Computed values

| compound | system | method | remark | final-state (screening) part of the O 1s shift (relative to the substrate's own line) [eV] |
|---|---|---|---|---|
| hydroxylated (0001) surface of wurtzite ZnO with 5.6 bridging OH groups per nm² | surface O atom (bonded to H and 2 Zn; accepting an H bond from O; 0.1 Å above the adsorbate-free surface's top heavy atom) beside the adsorbed product of the step O-H* + Ta(NMe2)5 → O-Ta(NMe2)4* + HNMe2, surface coverage 0.92 nm⁻² | r2SCAN ΔSCF on r2SCAN+rVV10 geometries | its lab check passed, but had no case like this; the slab has an unscreened polarization field; the product may have lower forms | 0.93 |